Calculated properties

HSE06 run on zinc-blende SiGe in No. 216, silicon–germanium divacancy, an ordered alloy, in its lowest form at each charge (remark: the spin is unsure; not checked against measurements) finished: change in formation energy at a hydrostatic volume change of -1.5% (charge -2, Fermi level at the valence band top) = -239 meV, change in formation energy at a hydrostatic volume change of +1.5% (charge -2, Fermi level at the valence band top) = 193 meV, change in formation energy at +2% biaxial strain in the (001) plane in the most favourable orientation (charge -2, Fermi level at the valence band top) = -105 meV, change in formation energy at -1% strain under uniaxial stress along [110] in the most favourable orientation (charge -2, Fermi level at the valence band top) = -275 meV, change in formation energy at +1% strain under uniaxial stress along [110] in the most favourable orientation (charge -2, Fermi level at the valence band top) = -29 meV
HSE06 run on α-Al2O3, substitutional Pd on the Al site, in its lowest form at each charge (remark: not checked against measurements) finished: change in formation energy at a hydrostatic volume change of -1.5% (charge +1, Fermi level at the valence band top) = 128 meV, change in formation energy at a hydrostatic volume change of +1.5% (charge +1, Fermi level at the valence band top) = -123 meV, change in formation energy at -2% biaxial strain in the (001) plane (charge +1, Fermi level at the valence band top) = 324 meV, change in formation energy at +2% biaxial strain in the (001) plane (charge +1, Fermi level at the valence band top) = -112 meV, change in formation energy at -1% strain under uniaxial stress along [100] in the most favourable orientation (charge +1, Fermi level at the valence band top) = 58 meV, change in formation energy at +1% strain under uniaxial stress along [100] in the most favourable orientation (charge +1, Fermi level at the valence band top) = -18 meV
HSE06 run on wurtzite ZnO in No. 186, H interstitial defect neighboring a Zn vacancy, in its lowest form at each charge (remark: not checked against measurements) finished: change in formation energy at a hydrostatic volume change of -1.5% (charge 0) = 21 meV, change in formation energy at a hydrostatic volume change of +1.5% (charge 0) = -43 meV, change in formation energy at -2% biaxial strain in the (001) plane (charge 0) = -10 meV, change in formation energy at +2% biaxial strain in the (001) plane (charge 0) = -89 meV, change in formation energy at -1% strain under uniaxial stress along [100] in the most favourable orientation (charge 0) = -5 meV, change in formation energy at +1% strain under uniaxial stress along [100] in the most favourable orientation (charge 0) = -18 meV
HSE06 run on hexagonal GaN, N vacancy neighboring substitutional Li on the Ga site, in its lowest form at each charge (remark: not checked against measurements) finished: change in formation energy at a hydrostatic volume change of -1.5% (charge -1, Fermi level at the valence band top) = -51 meV, change in formation energy at a hydrostatic volume change of +1.5% (charge -1, Fermi level at the valence band top) = 30 meV, change in formation energy at -2% biaxial strain in the (001) plane (charge -1, Fermi level at the valence band top) = -306 meV, change in formation energy at +2% biaxial strain in the (001) plane (charge -1, Fermi level at the valence band top) = -19 meV, change in formation energy at -1% strain under uniaxial stress along [100] in the most favourable orientation (charge -1, Fermi level at the valence band top) = -80 meV, change in formation energy at +1% strain under uniaxial stress along [100] in the most favourable orientation (charge -1, Fermi level at the valence band top) = -9 meV
HSE06 run on hexagonal La2O3 in P-3m1, interstitial H next to interstitial O, in its lowest form at each charge (remark: not checked against measurements) finished: change in formation energy at a hydrostatic volume change of -1.5% (charge -1, Fermi level at the valence band top) = 281 meV, change in formation energy at a hydrostatic volume change of +1.5% (charge -1, Fermi level at the valence band top) = -273 meV, change in formation energy at -2% biaxial strain in the (001) plane (charge -1, Fermi level at the valence band top) = 174 meV, change in formation energy at +2% biaxial strain in the (001) plane (charge -1, Fermi level at the valence band top) = -320 meV, change in formation energy at -1% strain under uniaxial stress along [100] in the most favourable orientation (charge -1, Fermi level at the valence band top) = -66 meV, change in formation energy at +1% strain under uniaxial stress along [100] in the most favourable orientation (charge -1, Fermi level at the valence band top) = -66 meV
HSE06 run on wurtzite AlN in No. 186, N vacancy neighboring substitutional Li on the Al site, in its lowest form at each charge (remark: not checked against measurements) finished: change in formation energy at a hydrostatic volume change of -1.5% (charge +1, Fermi level at the valence band top) = 158 meV, change in formation energy at a hydrostatic volume change of +1.5% (charge +1, Fermi level at the valence band top) = -167 meV, change in formation energy at -2% biaxial strain in the (001) plane (charge +1, Fermi level at the valence band top) = 178 meV, change in formation energy at +2% biaxial strain in the (001) plane (charge +1, Fermi level at the valence band top) = -300 meV, change in formation energy at -1% strain under uniaxial stress along [100] in the most favourable orientation (charge +1, Fermi level at the valence band top) = 26 meV, change in formation energy at +1% strain under uniaxial stress along [100] in the most favourable orientation (charge +1, Fermi level at the valence band top) = -58 meV
HSE06 run on β-Ga2O3, H interstitial defect neighboring substitutional Li on the Ga site, in its lowest form at each charge (remark: not checked against measurements) finished: change in formation energy at a hydrostatic volume change of -1.5% (charge -1, Fermi level at the valence band top) = 24 meV, change in formation energy at a hydrostatic volume change of +1.5% (charge -1, Fermi level at the valence band top) = -32 meV, change in formation energy at -2% biaxial strain in the (001) plane (charge -1, Fermi level at the valence band top) = 76 meV, change in formation energy at +2% biaxial strain in the (001) plane (charge -1, Fermi level at the valence band top) = -201 meV, change in formation energy at -1% strain under uniaxial stress along [100] (charge -1, Fermi level at the valence band top) = 30 meV, change in formation energy at +1% strain under uniaxial stress along [100] (charge -1, Fermi level at the valence band top) = -32 meV
HSE06 run on MgO in Fm-3m, B on Mg's site next to B on Mg's site, in its lowest form at each charge (remark: not checked against measurements) finished: change in formation energy at a hydrostatic volume change of -1.5% (charge +2, Fermi level at the valence band top) = 97 meV, change in formation energy at a hydrostatic volume change of +1.5% (charge +2, Fermi level at the valence band top) = -108 meV, change in formation energy at -2% biaxial strain in the (001) plane in the most favourable orientation (charge +2, Fermi level at the valence band top) = 176 meV, change in formation energy at +2% biaxial strain in the (001) plane in the most favourable orientation (charge +2, Fermi level at the valence band top) = -221 meV, change in formation energy at -1% strain under uniaxial stress along [110] in the most favourable orientation (charge +2, Fermi level at the valence band top) = 34 meV, change in formation energy at +1% strain under uniaxial stress along [110] in the most favourable orientation (charge +2, Fermi level at the valence band top) = -11 meV
HSE06 run on quartz (SiO2) in No. 154, H interstitial defect neighboring substitutional B on the Si site, in its lowest form at each charge (remark: not checked against measurements) finished: change in formation energy at a hydrostatic volume change of -1.5% (charge 0) = -16 meV, change in formation energy at a hydrostatic volume change of +1.5% (charge 0) = 16 meV, change in formation energy at -2% biaxial strain in the (001) plane (charge 0) = -42 meV, change in formation energy at +2% biaxial strain in the (001) plane (charge 0) = 31 meV, change in formation energy at -1% strain under uniaxial stress along [100] in the most favourable orientation (charge 0) = -40 meV, change in formation energy at +1% strain under uniaxial stress along [100] in the most favourable orientation (charge 0) = -18 meV
HSE06 run on baddeleyite (ZrO2), substitutional N on the O site neighboring substitutional F on the O site, in its lowest form at each charge (remark: the supercell may bias an open shell's anisotropy; unreliable, as a carrier is only weakly bound; not checked against measurements) finished: change in formation energy at a hydrostatic volume change of -1.5% (charge -1, Fermi level at the valence band top) = 83 meV, change in formation energy at a hydrostatic volume change of +1.5% (charge -1, Fermi level at the valence band top) = -57 meV, change in formation energy at -2% biaxial strain in the (001) plane (charge -1, Fermi level at the valence band top) = 232 meV, change in formation energy at +2% biaxial strain in the (001) plane (charge -1, Fermi level at the valence band top) = -168 meV, change in formation energy at -1% strain under uniaxial stress along [100] (charge -1, Fermi level at the valence band top) = 74 meV, change in formation energy at +1% strain under uniaxial stress along [100] (charge -1, Fermi level at the valence band top) = -72 meV
RPBE run on hcp Co in No. 194, substitutional Nb (remark: this method missed its lab check) finished: change in formation energy at a hydrostatic volume change of -1.5% = 111 meV, change in formation energy at a hydrostatic volume change of +1.5% = -107 meV, change in formation energy at -2% biaxial strain in the (001) plane = 224 meV, change in formation energy at +2% biaxial strain in the (001) plane = -211 meV, change in formation energy at -1% strain under uniaxial stress along [100] = 31 meV, change in formation energy at +1% strain under uniaxial stress along [100] = -30 meV
HSE06 run on monoclinic HfO2 in No. 14, substitutional Te on the O site, in its lowest form at each charge (remark: not checked against measurements) finished: change in formation energy at a hydrostatic volume change of -1.5% (charge 0) = 253 meV, change in formation energy at a hydrostatic volume change of +1.5% (charge 0) = -277 meV, change in formation energy at -2% biaxial strain in the (001) plane (charge 0) = 993 meV, change in formation energy at +2% biaxial strain in the (001) plane (charge 0) = -953 meV, change in formation energy at -1% strain under uniaxial stress along [100] (charge 0) = 76 meV, change in formation energy at +1% strain under uniaxial stress along [100] (charge 0) = -93 meV
PBEsol run on B31 NiSi, substitutional Mo on the Ni site (remark: not checked against measurements) finished: change in formation energy at a hydrostatic volume change of -1.5% = 151 meV, change in formation energy at a hydrostatic volume change of +1.5% = -145 meV, change in formation energy at -2% biaxial strain in the (001) plane = 66 meV, change in formation energy at +2% biaxial strain in the (001) plane = -135 meV, change in formation energy at -1% strain under uniaxial stress along [100] = 71 meV, change in formation energy at +1% strain under uniaxial stress along [100] = -73 meV
PBEsol run on Mo in No. 229, substitutional Si (remark: this method missed its lab check) finished: change in formation energy at a hydrostatic volume change of -1.5% = -91 meV, change in formation energy at a hydrostatic volume change of +1.5% = 84 meV, change in formation energy at -2% biaxial strain in the (110) plane = -152 meV, change in formation energy at +2% biaxial strain in the (110) plane = 105 meV, change in formation energy at -1% strain under uniaxial stress along [100] = -34 meV, change in formation energy at +1% strain under uniaxial stress along [100] = 22 meV
HSE06 run on 4H-SiC, Si vacancy neighboring substitutional F on the C site, in its lowest form at each charge (remark: not checked against measurements) finished: change in formation energy at a hydrostatic volume change of -1.5% (charge 0) = 69 meV, change in formation energy at a hydrostatic volume change of +1.5% (charge 0) = -87 meV, change in formation energy at -2% biaxial strain in the (001) plane (charge 0) = 20 meV, change in formation energy at -1% strain under uniaxial stress along [100] in the most favourable orientation (charge 0) = -28 meV, change in formation energy at +1% strain under uniaxial stress along [100] in the most favourable orientation (charge 0) = -55 meV
HSE06 run on InGaZnO4 in P2/m, Li on Zn's site next to Si on Ga's site, with its cations ordered, in its lowest form at each charge (remark: not checked against measurements) finished: change in formation energy at a hydrostatic volume change of -1.5% (charge 0) = -82 meV, change in formation energy at a hydrostatic volume change of +1.5% (charge 0) = 65 meV, change in formation energy at -2% biaxial strain in the (001) plane (charge 0) = -243 meV, change in formation energy at +2% biaxial strain in the (001) plane (charge 0) = 174 meV, change in formation energy at -1% strain under uniaxial stress along [100] (charge 0) = -14 meV, change in formation energy at +1% strain under uniaxial stress along [100] (charge 0) = 10 meV